Simulation summary

DFT (PBEsol) run on Gd1 O2 Rb1 in R3̄m finished: highest spin moment of any atom = 6.859 μ_B
HISS run on Br5 Ni1 Rb2 in I4mm, (100) slab, 11.1 Å film finished: highest spin moment of any atom = 1.323 μ_B